First-principles data

underdense amorphous InGaZnO₄ of density 5.24 g/cm³, O atom (bonded to 2 Ga and 1 Zn; 2.97 Å from the defect) at an O vacancy holding one H (charge +1; as H on metal; the missing O was bonded to 2 In and 2 Zn; nearest metals In at 2.0 Å, Zn at 2.2 Å, In at 2.2 Å, Zn at 2.3 Å and Ga at 3.4 Å)
functional: r2SCAN meta-GGA
remark: not checked against measurements; a learned potential made the glass; without the cell's charged background, about 0.2 eV higher per unit of positive charge; with the core hole its sign may differ
initial-state O 1s core-level binding energy shift relative to the O average in the defect-free film: -0.38 eV
O 1s binding energy shift in the initial-state approximation, relative to the same atom without the defect: 0.23 eV